cubic LiZnSb was studied in HSE06, where its calculated bandgap energy equals 1.12 eV.

orthorhombic Te2SO7 in Pmn21, no. 31 was studied in HSE06, where its calculated bandgap energy equals 4.96 eV.